When Pb2HfZrO6 (P4/mmm) (on the lattice of Pb2HfTiO6) is calculated with GW (G0W0@r²SCAN), the computed minimum direct energy gap is 3.067 eV.